Simulation summary

tetragonal Ta₃N₄ in I4̄m2 by r²SCAN+rVV10 => computed energy gap 0.0 eV
trigonal Li₂Ti₄O₉ in P3̄c1 by DFT-HSE06 => net spin moment 0.0 μ_B/atom
orthorhombic TaSe₅ (0 2 1) surface in Cmcm by r²SCAN+rVV10 => surface energy σ 0.1 J m⁻²
MgSn2O3 in Pnma by DFT-HSE06 => computed minimum direct energy gap 2.04 eV
HfSBr in R3m by r²SCAN+rVV10, from the optical spectrum => ħω_p (Drude) 1.65 eV
rhombohedral In₇SnO₁₂ in R3̄ by DFT-r2SCAN => formation energy per atom -1.8 eV per atom
tetragonal CuZnAuSiTe₄ in I4̄ by HSE06+D3 => computed minimum direct energy gap 1.39 eV, D_calc 6.75 g/cm3, E_compound − E_competing phases 16 meV/atom
triclinic NH₄Na₂Tl₃Be₂InAlF₁₄ in P1 by r²SCAN+rVV10 => volume per atom 13 Å^3/atom
monoclinic La₃YW₄B₁₆ (1 0 1) surface in Pm by DFT-r2SCAN (remark: may be polar) => surface energy σ 2.2 J m⁻²
orthorhombic HfRe₂B in Cmcm by DFT-r2SCAN => shear modulus 152 GPa, Young's modulus of elasticity 386 GPa
monoclinic K₂SeS₄ in C2/c by DFT-r2SCAN => formation energy per atom -0.7 eV per atom
orthorhombic InGa₂N₃ in Imm2 by r²SCAN+rVV10 => volume per atom 13 Å^3/atom
orthorhombic ZnIn₂SnN₄ in Pmn2₁ by a fit to the RPA's screening (on r²SCAN's bands) => range-separation parameter of the model dielectric function 1.32 Å⁻¹
RbAsOF2 in P212121 by DFT-r2SCAN => shear modulus 14 GPa, Young's modulus of elasticity 34 GPa
orthorhombic Al₂VO₄ in Imma by r²SCAN+U => shear modulus 111 GPa, Young's modulus of elasticity 285 GPa
CsCl-type lithium auride, spin-restricted by r²SCAN+rVV10 => formation energy per atom -0.5 eV per atom